When CsNbSe3 (space group Cmc21) is calculated with r²SCAN+rVV10, the calculated Eg^dir is 0.16 eV.

We ran r²SCAN+rVV10 on Pb2InCl5 (space group I4/mcm) and found that its calculated Eg^dir is 3.41 eV.